Calculated properties

Within DFT (r2SCAN), Sr2LaIrO6 [R-3] is found to have a mean on site force constant (Sr) of 86 N/m, a mean on site force constant (La) of 198 N/m, a mean on site force constant (Ir) of 662 N/m and a mean on site force constant (O) of 146 N/m.
Within DFT (r2SCAN), Li2BeCl4 [Pnma] is found to have a formation energy of -1.90 eV/atom. In experiments on Li2BeCl4 (phase not stated), the formation enthalpy is -1320 kJ/mol (298 K).
Within DFT (r2SCAN), Zr2FePtSb2 [I-42d] (at T = 600 K) is found to have a cubic forces at classical thermal displacements percent of harmonic of 17, a four phonon percent of heat carrying phonons scattering of 6 and a tunnelling percent of conductivity of 6.
Within r2SCAN+SOC, AgCu2SbS4 [I-42m] (remark: The undoped crystal's own electrons and holes change the coefficient by 10 μV/K or more up to 10¹⁹ per cm³ at 300 K, up to 10²⁰ at 600 K and up to 10²⁰ at 900 K, and the second set's often at heavier doping and lower temperature too. Those values, of which some even have their sign reversed, hang on the gap, and on giving electrons and holes the same relaxation time. r2SCAN usually makes a gap too narrow. HSE06 gives these bands a gap of 0.72 eV) is found to have a undoped Seebeck coefficient (a, 300 K) of -45 μV/K, a undoped Seebeck coefficient (a, 600 K) of -31 μV/K, a undoped Seebeck coefficient (a, 900 K) of -5 μV/K, a undoped Seebeck coefficient (c, 300 K) of -66 μV/K, a undoped Seebeck coefficient (c, 600 K) of -52 μV/K and a undoped Seebeck coefficient (c, 900 K) of -8 μV/K.
ScIr3B [Pm-3m] was studied in DFT (r2SCAN), where its superconducting gap equals 0.026 meV, its London penetration depth equals 57 nm, its coherence length equals 2700 nm, its Sommerfeld coefficient with phonon enhancement equals 6.7 mJ/(K² mol of formula units), its states of both spins at Fermi level equals 0.41 per eV per atom and its plasma energy equals 4.1 eV.
Mg3Cr2O8 [C2221] was studied in r2SCAN+U and HSE06, where its highest polar longitudinal frequency equals 953 cm-1.
Within r2SCAN+U+rVV10, vanadyl molybdate (VMoO5) [P4/n] is found to have a magnetic moment of 0.00 μB/atom.
melilite-type Pr2Be2GeO7 was studied in DFT (r2SCAN), where its refractive indices for light polarised (across c) equals 1.921 and its refractive indices for light polarised (along c) equals 1.875.
Within DFT (r2SCAN), Cu3FeS4 [P-43m] is found to have a rms displacement along one axis at 0 K (Cu) of 0.050 Å, a rms displacement along one axis at 0 K (Fe) of 0.043 Å and a rms displacement along one axis at 0 K (S) of 0.052 Å.
Within r2SCAN+SOC, ordered Hg0.5Cd0.5Te [Cm] (remark: The undoped crystal's own electrons and holes change the coefficient by 10 μV/K or more up to 10¹⁸ per cm³ at 300 K, up to 10¹⁹ at 600 K and up to 10¹⁹ at 900 K, and the second set's often at heavier doping and lower temperature too. Those values, of which some even have their sign reversed, hang on the gap, and on giving electrons and holes the same relaxation time. r2SCAN usually makes a gap too narrow. HSE06 gives these bands a gap of 0.46 eV) is found to have a undoped conductivity over relaxation time (300 K) of 0.13 ×10¹⁸ per Ω m s, a undoped conductivity over relaxation time (600 K) of 0.62 ×10¹⁸ per Ω m s and a undoped conductivity over relaxation time (900 K) of 1.4 ×10¹⁸ per Ω m s.
ordered Cs0.25Na0.75Li3GeO4 [I4/m] was studied in DFT (r2SCAN), where its electron Frohlich coupling equals 3.27, its electron polaron binding equals 173 meV, its electron polaron mass equals 1.0 m_e, its hole Frohlich coupling equals 8.29 and its mean longitudinal polar phonon equals 51 meV.
Within r2SCAN+rVV10, BiI2Br [C2/m] (at 300 K) is found to have a frequency below which heat is carried (50%) of 20 cm-1 and a frequency below which heat is carried (90%) of 98 cm-1.
Within DFT (r2SCAN), Ti4AlCN2 [P63/mmc] is found to have a plasma energy of 2.1 eV, a root mean square Fermi speed of 0.21 ×10⁶ m/s, a coupling weighted logarithmic mean phonon energy of 39 meV, a coupling weighted root mean square phonon energy of 48 meV, a lambda times mean square phonon energy of 1000 meV² and a phonon energy below which half of lambda lies of 37 meV.
SrGa4O7 [Pmn21] was studied in DFT (r2SCAN) (remark: signs depend on the cell's orientation), where its piezoelectric stress coefficient (e15) equals 0.27 C/m², its piezoelectric stress coefficient (e24) equals 0.43 C/m², its piezoelectric stress coefficient (e31) equals 0.20 C/m², its piezoelectric stress coefficient (e32) equals 0.12 C/m² and its piezoelectric stress coefficient (e33) equals 2.05 C/m².
SrHgO2 [R-3m] (at 600 K) was studied in DFT (r2SCAN), where its median free path (heat carriers) equals 30 nm, its median speed (heat carriers) equals 2.1 km/s and its median lifetime (heat carriers) equals 15 ps.
CoGeF6 [R-3] (at T = 600 K) was studied in r2SCAN+U, where its lattice thermal conductivity equals 3.1 W/(m K), its isotopically pure lattice thermal conductivity equals 3.1 W/(m K), its lattice thermal conductivity in 100 nm grains equals 2.7 W/(m K), its lattice thermal diffusivity equals 0.95 mm²/s, its isochoric heat capacity equals 3.28 MJ/(m³ K) and its heat capacity weighted anharmonic linewidth percent of frequency equals 5.8.